Calculated properties

| Compound | Symmetry | Case | Theory | Remark | Result |
|---|---|---|---|---|---|
| Zn8Te3Se5 | Cm | - | HSE06+D3 | - | electron effective mass 0.21 electron masses |
| SrAu3Ge | C2/m | neutral Au-on-Ge antisite, 30-atom cell | DFT-r2SCAN | - | density of states within about 0.4 eV of the Fermi level 0.327 states/eV per atom |
| (11-20)-oriented rhombohedral SnGe4S4Te surface | R3m | slab thickness = 3.9 Å | DFT-r2SCAN | - | theoretical smallest direct gap 1.304 eV |
| Cs2SnBr4I2 | I4/mmm | - | M06-SX | - | electron effective mass 0.36 electron masses |
| tetragonal Rb2NaMnF6 | I4/mmm | - | DFT-r2SCAN | - | theoretical band gap 1.13 eV |
| (110)-oriented tetragonal Zr3Pd2In surface | P4/mmm | slab thickness = 6.6 Å | DFT-HSE06 | - | theoretical band gap 0.00 eV |
| trigonal ordered Al0.75Ga0.25N | P3m1 | neutral N vacancy (site 4 of 4), 32-atom supercell | DFT-HSE06 | - | theoretical gap between filled and empty levels 0.000 eV |
| monoclinic Ni5Cu3In4 | P2/m | Al-for-In substitution (next to 3 Cu and 7 Ni), on 1 of 8 sublattice sites | DFT-HSE06 | - | substitution energy -1.00 eV |
| trigonal La3Bi2S | P-3m1 | P-for-S substitution, on 1 of 4 sublattice sites | DFT-r2SCAN | - | density of states within about 0.4 eV of the Fermi level 0.321 states/eV per atom |
| TaMoSe3Te | - | sheet | r2SCAN+rVV10 | - | ionization energy 5.40 eV |
| monoclinic Ga6NP3As2 | Pm | Si-for-Ga substitution (site 5 of 6), on 1 of 12 sublattice sites | DFT-r2SCAN | - | lattice constant a 6.534 Å; lattice constant b 3.888 Å; lattice constant c 9.185 Å; mean distance from the doped site to its 4 nearest neighbours 2.099 Å; change in volume per atom 0.380 % |
| rhombohedral P4N3Cl11 | R3 | C-for-N substitution, on 1 of 6 sublattice sites | r2SCAN+rVV10 | doubtful: it includes the strain energy of another functional's geometry | substitution energy 3.63 eV |